Relaxed structures from a DFT study of the reaction SiH3CH3* → SiH2CH3* + H* on Si-terminated NbSi2(10-12) precovered with 3.9 N(CH3)2 per nm²

They can include metastable forms and reference structures, such as a clean host or a free molecule. Learned potentials proposed many of the starting structures, and made any amorphous part.

A slab (C12H36N6Nb27Si60), relaxed in rev-vdW-DF2 with the first 45 atoms held:
141
Lattice="14.3393 0 0 -4.658 10.7008 0 0 0 25" pbc="T T F"
Si 10.837 1.617 6
Si 6.56 2.243 6.037
Si -0.275 5.184 6
Si 9.787 5.81 6.037
Si 2.952 8.751 6
Si -1.325 9.377 6.037
Si 13.782 0.504 6.487
Si 2.67 4.071 6.487
Si 5.897 7.638 6.487
Nb 8.364 0.541 6.881
Si 4.105 1.081 6.863
Nb 11.592 4.108 6.881
Si 7.332 4.648 6.863
Nb 0.479 7.674 6.881
Si 10.559 8.215 6.863
Nb 0.284 2.986 7.313
Nb 3.511 6.553 7.313
Nb 6.738 10.12 7.313
Nb 1.702 0.082 7.744
Nb 4.929 3.648 7.744
Nb 8.156 7.215 7.744
Si 9.119 3.031 7.763
Si -1.993 6.598 7.763
Si 1.234 10.165 7.763
Si 12.238 1.901 8.138
Si 1.126 5.468 8.138
Si 4.353 9.035 8.138
Si 6.803 2.023 8.588
Si 2.526 2.649 8.626
Si 10.03 5.59 8.588
Si 5.753 6.216 8.626
Si -1.082 9.157 8.588
Si 8.981 9.783 8.626
Si 9.748 0.911 9.076
Si -1.364 4.478 9.076
Si 1.863 8.045 9.076
Nb 4.331 0.947 9.47
Si 0.071 1.487 9.451
Nb 7.558 4.514 9.47
Si 3.298 5.054 9.451
Nb 10.785 8.081 9.47
Si 6.525 8.621 9.451
Nb 10.589 3.393 9.901
Nb -0.523 6.96 9.901
Nb 2.704 10.526 9.901
Nb 12.007 0.505 10.301
Si 5.078 3.419 10.312
Nb 0.893 4.058 10.313
Si 8.305 6.993 10.306
Nb 4.113 7.634 10.295
Si -2.797 10.593 10.319
Si 8.223 2.296 10.705
Si 11.449 5.855 10.713
Si 0.329 9.433 10.713
Si 12.832 3.069 11.192
Si 5.93 6.003 11.21
Si 1.726 6.625 11.179
Si 4.958 10.195 11.17
Si 2.728 2.452 11.27
Si 9.157 9.61 11.32
Si 5.72 1.331 11.704
Si 8.955 4.892 11.715
Si -2.139 8.461 11.747
Nb 0.322 1.402 11.997
Nb 3.554 4.939 12.011
Nb 6.758 8.525 12.04
Si 10.416 1.888 12.218
Si -0.719 5.436 12.159
Si 2.558 8.975 12.215
Nb 3.371 0.212 12.369
Nb 6.549 3.788 12.403
Nb 9.775 7.351 12.359
Nb 7.976 0.829 12.802
Si 12.239 0.302 12.906
Si 1.104 3.897 12.936
Nb 11.202 4.39 12.866
Si 4.38 7.395 12.9
Nb 0.124 7.924 12.885
Si 7.359 6.235 13.138
Si 4.223 2.625 13.194
Si -3.663 9.867 13.293
Si 8.791 3.223 13.549
Si -2.306 6.79 13.56
Si 1.035 10.394 13.563
Si 12.968 2.538 13.822
Si 1.948 6.208 13.77
Si 5.016 9.775 13.788
N 9.856 3.981 14.834
N -1.084 7.311 14.842
H 9.086 5.959 14.948
N -3.822 9.868 15.041
H -0.782 5.235 15.082
H 9.138 8.287 15.146
H -1.389 9.374 15.132
H 1.822 1.018 15.221
H 10.512 2.021 15.282
H 6.768 8.078 15.328
H 2.855 3.932 15.414
H 12.227 0.322 15.546
N 13.321 2.125 15.525
N 2.376 5.984 15.46
N 5.261 9.53 15.506
C 9.399 5.144 15.611
C -0.822 6.14 15.698
C -1.123 8.491 15.712
C 10.271 2.956 15.803
H 0.364 3.681 15.848
H 2.09 8.046 15.79
C 9.863 8.809 15.791
C 1.476 0.191 15.858
H 8.451 0.261 15.978
C 3.062 4.831 16.012
H 4.163 4.973 16.033
C 6.185 8.59 16.106
H -0.122 8.651 16.147
C 12.658 1.056 16.244
H 10.235 5.51 16.233
H 0.134 6.253 16.226
H 10.568 8.052 16.185
H 8.552 4.874 16.27
C 2.565 7.175 16.269
C -0.329 3.042 16.413
H 11.157 3.311 16.351
H -1.639 6.028 16.437
H 3.64 7.405 16.389
H -2.312 10.51 16.421
H 9.457 2.754 16.525
H -1.835 8.346 16.544
C 4.482 10.269 16.485
H 0.777 0.59 16.602
H 5.656 7.819 16.701
H 9.312 9.224 16.652
H 6.886 9.106 16.791
H 13.363 0.532 16.91
H 11.842 1.418 16.899
H -1.02 3.694 16.989
H 2.722 4.644 17.049
H 3.879 9.587 17.116
H 9.797 0.15 17.161
H 0.267 2.48 17.154
H 2.134 7.043 17.282
